Calculated properties

H interstitial migration in Ta5N6 (P63/mcm, No. 193) (at the highest-energy saddle point for 3D diffusion, H coordinated by 1 N) was studied in DFT (r2SCAN) (remark: the real crystal is probably full of vacancies, unlike this ideal one), where its lower H vibrational frequency ħω normal to the jump path in a rigid host lattice equals 224 meV and its upper local-mode energy ħω_⊥ of hydrogen transverse to the path (frozen host) equals 359 meV.
Within DFT-LDA, t-HfO2:In (P42/nmc) with 6.25% In on the cation sublattice and 1.56% charge-compensating V_O on the O sublattice (ε_xx = ε_yy = -2% referred to the polar phase's (001) plane, this phase's own lowest-energy orientation, one SQS realization, Hf30In2O63) (remark: the same calculation in r2SCAN+rVV10 missed its lab check; the tetragonal cell is distorted, and is tetragonal only on average) is found to have a ΔE relative to the polar Pca2_1 film of 31.8 meV per formula unit.
One impact of a neutral 35 eV Ar atom on bare W(110) (incident along the normal, aimed at a point 0.1 Å from the middle of the widest gap between the top atoms, on a line that passes 1.57 Å from W at the top and 1.73 Å from W at the top, slab at 0 K, depths below the host's highest atom, negative above it) was studied in r2SCAN molecular dynamics (remark: one trajectory, not a mean), where its kinetic energy of the target slab 697 fs into the simulation equals 6.04 eV.
Within r2SCAN+rVV10, a K substitutional on Al in Al4Sb3As (P-43m, No. 215) (ordered phase of the alloy) (remark: this charge state isn't settled) is found to have a shortest K–As separation, defect charge 0 of 2.97 Å and a Δr(K) from the lattice site, q = 0 of 1.00 Å.
adsorbed CH3CH(CH3)OH → adsorbed CH3CH(CH3)O + adsorbed H on Ru(0001) bearing 3.1 Me-amd ligands per nm² (1.59 nm² cell, Me-amd: N,N'-dimethylacetamidinate) was studied in RPBE//rev-vdW-DF2 (remark: it binds differently on the clean surface; the clean surface's cell may differ in width), where its ΔΔE_TS (covered − clean, each vs. gas phase) equals 1.51 eV.
a single Y adatom on bare NiSi(010), in the setting Pnma, whose b is the shortest axis was studied in r2SCAN+rVV10 (remark: this method missed its lab check on metal adatoms; the thin slab distorts; the surface is metastable, as it has a lower form; one such structure, met by chance), where its adsorption energy relative to the gas-phase atom after incorporation into or restructuring of the surface equals -6.385 eV.
O at an interstitial site in Mo2C (dimolybdenum carbide) (Pbcn, No. 60) (other low-energy O position, 6 Mo + 2 C coordination, distance to nearest ideal Mo site 2.04 Å) was studied in DFT (r2SCAN), where its shortest oxygen-molybdenum distance equals 2.09 Å and its shortest oxygen-carbon distance equals 2.49 Å.
The etch step (*NH)SiF3 + HF(g) + H2O(g) → *NH2 + H2O(g) + SiF4(g) (HF breaking the last Si-N back bond, with H2O as the proton's relay) on SiO2(101) surface in the α-cristobalite phase with a silanol number of 4.9 OH/nm² (single silanols) (1.63 nm² supercell) was studied in rev-vdW-DF2//r2SCAN+rVV10 (remark: r2SCAN+rVV10 missed its lab check on barriers; a lower path may exist; the reference surface relaxed to a lower form), where its transition state energy E_TS referenced to the free reactants equals -0.35 eV.
Within r2SCAN on HSE06 geometries, a Tc substitutional on Si in β-silicon nitride (P63/m, No. 176) (charge -2, spin 1/2, about C1 symmetry, nucleus: Si with 4 N at 1.64 to 1.77 Å, 3.03 Å from the atom with the most spin) (remark: the isotropic part lacks core polarization) is found to have a ²⁹Si isotropic hyperfine coupling constant of -16.5 MHz and an anisotropic HF interaction constant b for ²⁹Si (defined by A∥ = a + 2b) of -1.19 MHz.
Within RPBE, an O–N defect pair (O_i–N_Ge) in diamond-cubic germanium (at the measured lattice, charge +1, Cs symmetry, local vibrational mode: the 2nd highest of 5) is found to have a harmonic vibrational frequency (64-site supercell, single k-point) of 510 cm⁻¹.
Within transition-state theory on r2SCAN+rVV10, the reaction Ge-Se + NH3 → Ge-NH2 + H-Se of one molecule with one Ge-Se bond in GeSe in non-crystalline form (for cleavage of one representative 2.4 Å bond between the attacked Ge, bound to 2 Se and 2 Ge, and the leaving Se, bridging 2 Ge at 96°) (remark: not checked against measurements; a learned potential made the glass; other bonds change too; the highest of 2 saddles; rough, as the saddle's unstable mode wasn't resolved; the attacked bond doesn't fully break; no tunnelling or back reaction) is found to have a log10 per-bond rate (s⁻¹, equilibrated with 1 bar of gas, 400 °C) of -7.6 and a log10 per-bond rate (s⁻¹, equilibrated with 1 bar of gas, 900 °C) of -2.1.
the gas-phase protolysis MoI4 + (CH3)3CNH2 → Mo((CH3)3CNH)I3 + HI was studied in PBE0-D3(BJ)//ωB97X-D3(BJ) (remark: the same calculation in ωB97M-V missed its lab check on activation energies), where its transition-state enthalpy relative to the separated reactants at 298 K for the triplet pathway equals 30.9 kJ/mol.
Within HISS, an O vacancy near the interface of monoclinic HfO2(001) on amorphous SiO2 (distance from interface 1 into the amorphous SiO2: 6.2 Å) (remark: one site in one model; a metastable level in HSE06; the same calculation in HSE06 missed its lab check) is found to have a thermodynamic transition level ε(+1/0) referenced to the valence band maximum of monoclinic HfO2 of 1.70 eV.
Within dielectric-dependent range-separated hybrid r2SCAN, Ti on Mo's site in free-standing monolayer MoS2 (2H) under 2% biaxial compression (remark: such values missed their lab check) is found to have a (−/2−) double acceptor level above the valence band of 2.11 eV, a (−/2−) double acceptor level below the conduction band of 0.90 eV and an absolute (-1/-2) transition level (vacuum level = 0) of -4.46 eV.
interstitial H in amorphous In-Sn-Zn-O with an In:Sn:Zn atomic ratio of 3:1:2 (mean across 4 OH sites, each with 2 In and 1 Zn next to its O, Fermi level at the bottom of the conduction band, with respect to ½H2) was studied in hybrid DFT (HSE06) (remark: a learned potential made the glass; not checked against measurements), where its formation energy of the defect in the +1 charge state equals -1.10 eV.
An O atom (bonded to 3 Zn; 3.59 Å from the defect) at interstitial H (charge -1; as a hydroxyl; nearest metals Zn at 2.5 Å, Zn at 2.5 Å, Zn at 3.3 Å, Zn at 3.4 Å and Zn at 3.6 Å) in gallium zinc oxide (amorphous, 1 Ga per 5 Zn) was studied in DFT (r2SCAN) (remark: not checked against measurements; a learned potential made the glass; it may ionize in a larger cell; metals trap two of the electrons, and in HSE06 such forms are almost never as stable as charge +1; without the cell's charged background, about 0.2 eV higher per unit of positive charge; with the core hole its sign may differ), where its initial-state ΔBE(O 1s) vs. the O mean in the defect-free film equals -0.49 eV and its change in the atom's initial-state O 1s binding energy on introducing the defect equals 0.05 eV.
Interstitial Pt in α-Al2O3 (R-3c) (charge +4, atom: Pt with 6 O at 1.98 Å and 2 Al at 2.37 Å, part of the defect) was studied in r2SCAN ΔSCF (remark: such values missed their lab check, which had only other elements; metastable, as the same atoms form a lower defect), where its Pt 4f core-level shift with respect to Pt_Al in the +1 charge state equals 2.18 eV, its Pt 4f BE shift due to initial-state effects, relative to the Pt-on-Al defect at q = +1 equals 2.28 eV and its final-state component of the Pt 4f CLS (vs. Pt_Al with q = +1) equals -0.10 eV.
interstitial H near the interface of SiO2 on Si0.5Ge0.5(001) strained to Si (0.6 Å into the amorphous SiO2 from interface 1, bonded to 1 Si at charge +1, bonded to 1 Si at charge -1) was studied in TASK (remark: one site in one model; includes a wider rearrangement of the stack; its rebonding leaves an atom further out short of a bond; the same calculation in HSE06 missed its lab check), where its U_eff = E(q+1) + E(q−1) − 2E(q) at q = 0 equals 0.54 eV.
The (100) surface of Si2N2O (Cmc21) (sinoite structure, axes c < b < a, 17.8 Å slab, relaxed in the 1×1 cell, a cut that shares one atomic plane's atoms between the two sides, with O outermost on both sides, for the N atom 1.34 Å below the outermost atom) was studied in DFT (r2SCAN) (remark: may depend on the slab's thickness; the clean faces are a reconstruction, which may need heat to form; the slab may have begun to change phase, so it may depend on the thickness), where its out-of-plane displacement Δz from the bulk site (positive outward) equals 0.02 Å, its displacement parallel to the surface from the ideal bulk site equals 0.55 Å, its QTAIM atomic charge equals -2.31 e and its shortest nitrogen-silicon distance equals 1.714 Å.
An O atom (neighbours Ga at 1.84 Å (which has 4 O), Zn at 1.87 Å (4 O), In at 2.12 Å (5 O); 3.0 Å from the defect) at interstitial H (charge -1; as H on metal; nearest metals In at 1.8 Å, In at 2.8 Å, Zn at 2.9 Å, Ga at 3.2 Å and In at 3.2 Å) in amorphous oxide with a metal composition of In:Ga:Zn = 10:1:1 was studied in HSE06 on r2SCAN geometries (remark: such values missed their lab check; a learned potential made the glass; usually not the lowest form at this charge; includes a lasting rearrangement of the glass), where its NQCC C_Q for ¹⁷O equals 4.93 MHz and its electric field gradient asymmetry parameter equals 0.28.
A Sn–Ca defect pair (Sn_Hf–Ca_Hf) in monoclinic hafnium oxide (charge -1, spin 1/2, about C1 symmetry, nucleus: Hf with 7 O at 2.03 to 2.28 Å, 3.84 Å from the atom with the most spin) was studied in hybrid DFT (HSE06) (remark: this charge is never the stable one; the isotropic part lacks core polarization), where its smallest-magnitude principal value of the ¹⁷⁷Hf hyperfine tensor equals 0.37 MHz, its ¹⁷⁷Hf principal hyperfine coupling constant (middle by magnitude) equals -4.77 MHz and its ¹⁷⁷Hf principal hyperfine coupling constant (largest in magnitude) equals -5.08 MHz.
Within DFT (r2SCAN), C on O's site in a stack of amorphous HfO2 and amorphous SiO2 between TiN(001) electrodes with 1.7 more O per nm² (10.6 Å from the electrode's outer plane at interface 1 (with the amorphous HfO2) and 1.6 Å from the boundary between the oxides, in the amorphous HfO2, at a site bonded to 3 Hf, 8.6×10¹³ per cm²) (remark: one site in one model; includes a wider rearrangement of the stack; a lone defect's would differ; not checked against measurements) is found to have an E_form at the electrode E_F vs. graphite and molecular O2 of 5.36 eV.
single-layer GaInSSe2 with the α-In2Se3 structure, layer sequence Se–Ga–S–In–Se from the bottom (reversed form, fourfold metal above, in the cell of the polar form with fourfold metal below) was studied in HSE06 on r2SCAN+rVV10 geometries (remark: not checked against measurements), where its computed band gap E_g equals 2.26 eV.
Within DD-PBE0 on HSE06 geometries, Be on Ga's site next to a vacancy of O in beta-Ga2O3 (C2/m) (charge 0, spin 1/2, on the Ga site with 4 O at a mean 1.84 Å and the O site with 3 Ga at a mean 1.91 Å, about Cs symmetry, nucleus: Ga with 6 O at 1.93 to 2.12 Å, 3.08 Å from the atom with the most spin, mean of 2 alike) (remark: this charge is never the stable one; the isotropic part lacks core polarization) is found to have a ⁶⁹Ga isotropic hyperfine coupling of 42.0 MHz and a ⁶⁹Ga anisotropic hyperfine parameter b (A∥ = a + 2b) of 0.70 MHz.
A Zn atom (neighbours O at 1.96, 2.07, 2.14 and 2.16 Å; H at 1.82 Å; nearest metal Zn at 2.96 Å; 1.82 Å from the defect) at two interstitial H from a split H2 (charge 0; as one H on metal and a hydroxyl; the metals nearest to either H are Zn at 1.8 Å, In at 2.0 Å, Zn at 2.5 Å, In at 2.6 Å and In at 2.6 Å) in amorphous In-Zn oxide (In:Zn = 2:1) was studied in DFT (r2SCAN) (remark: not checked against measurements; a learned potential made the glass; with the core hole its sign may differ), where its initial-state ΔBE(Zn 1s) vs. the Zn mean in the defect-free film equals 0.23 eV and its change in the atom's initial-state Zn 1s binding energy on introducing the defect equals -0.03 eV.
the reaction CH3C(O)2CHC(CH2)O* + O* → CH3C(O)2CC(CH2)O* + OH* on Mo(111) was studied in r2SCAN+rVV10//rev-vdW-DF2 (remark: the same calculation in rev-vdW-DF2 missed its lab check), where its energy barrier measured from the isolated adsorbed reactants equals 1.68 eV.
Within scalar-relativistic CCSD(T), an isolated neutral Tc–Pb atom pair (collision: head-on, energy: CM frame, electronic state: lowest found) (remark: not checked against measurements) is found to have a distance of closest approach at 300 eV of 0.997 Å, a distance of closest approach at 1000 eV of 0.748 Å and a distance of closest approach at 3000 eV of 0.548 Å.
Within rev-vdW-DF2, atomic F on the Cu(100) surface (1.7 F atoms/nm², most stable site) (remark: has an imaginary mode, so a lower structure may lie near) is found to have a maximum displacement of the host atoms of 0.12 Å and a host-lattice strain energy of 0.07 eV.
Within DFT (PBEsol), In adatom at a close-packed Nb(110) step is found to have a minimum Nb distance at the step's foot of 2.85 Å, a Bader charge at the foot of the step of -0.29 e and a Hirshfeld local magnetic moment magnitude at the bottom of the step of 0.00 μ_B.
Within r2SCAN on r2SCAN+rVV10 geometries, a Cl atom (in CH3Cl2Si; bonded to Si, and to Zr of the surface; one of 2 alike) of reacted SiMeCl3 (split into CH3Cl2Si (on O and Zr) and Cl (on Zr)) on pristine monoclinic ZrO2(-111) (adsorbate coverage of 0.75 per nm²) (remark: other products may be lower) is found to have a Cl Bader charge (ground state) of -0.75 e, an atoms-in-molecules (AIM) charge on Cl with the core vacancy present and its charge counted of 0.00 e and a core-hole-induced increase in the adsorbate's Bader electron count (overestimates CT) of 0.17.
initially bare tetragonal SrTiO3(001), SrO-ended, after replacing 2.5 O per nm² by 2 Cl each (1.21 nm² cell) was studied in r2SCAN+rVV10 (remark: a rebuilt layer, which a real surface needn't reach; from a provisional projection), where its back-bond strength as mean ICOHP before modification, Ti–O bonds that stay intact at surface Ti bonding to 1 added Cl equals -4.44 eV and its ⟨ICOHP⟩ of intact Ti–O backbonds, after modification, surface Ti with 1 added Cl equals -5.10 eV.
Within DFT (r2SCAN), Re on Dy's site in Dy2O3 (Ia-3) (on the 8a site with 6 O neighbours at a mean 2.28 Å) is found to have a rhenium Bader net charge at a total defect charge of +4 of 3.09 e, a rhenium Bader net charge at a total defect charge of +3 of 2.82 e, a rhenium Bader net charge at a total defect charge of +2 of 2.54 e, a rhenium Bader net charge at a total defect charge of +1 of 2.20 e, a rhenium Bader net charge at a total defect charge of 0 of 1.74 e and a rhenium Bader net charge at a total defect charge of -1 of 1.26 e.